| Formula | Symmetry | Functional | Remark | Result |
|---|---|---|---|---|
| Ti3Pd5 | P4/mmm | optB88-vdW | - | density of electronic states g(E) within roughly 0.2 eV on either side of the Fermi level 0.723 states/eV per atom |
| ordered SnS0.5Se1.5 | P-1 | r²SCAN | doubtful | harmonic mean of the directional hole effective masses 1.152 m0 |